{"compound": "LiAgSb2", "space_group": "No. 129", "method": "PBEsol", "volume [Å³ per atom]": 21.4}